Simulation summary

[r²SCAN] VIr3 (Pmmn): formation energy per atom = -0.49 eV/atom
[HSE] CrNiO3 (R-3): formation energy per atom = -1.72 eV/atom
[GGA-PBEsol] In2GaAl2P5 (I-4m2): formation energy per atom = -0.38 eV/atom
[r²SCAN+rVV10+SOC] Cd3ZnSe4 (I-42m): formation energy per atom = -0.74 eV/atom
[r²SCAN] AgInGeS4 (I-4): formation energy per atom = -0.53 eV/atom
[r²SCAN] CsMgH2F (P4/mmm): formation energy per atom = -1.32 eV/atom
[HSE] Ba2Ta2Se2OF2 (I4/mmm): formation energy per atom = -2.20 eV/atom
[r²SCAN+rVV10] B3PN2 (Cmcm): formation energy per atom = -0.67 eV/atom
[DFT-LDA] Mg5S4Se (I4/mmm): formation energy per atom = -1.53 eV/atom
[mBEEF] CdAgBi (P6_3mc): formation energy per atom = 0.05 eV/atom
[HSE] Y2SiAlC (P4/mmm): formation energy per atom = -0.49 eV/atom
[MACE-MPA-0 (machine-learned potential)] TaPd2In (P4/mmm): formation energy per atom = -0.37 eV/atom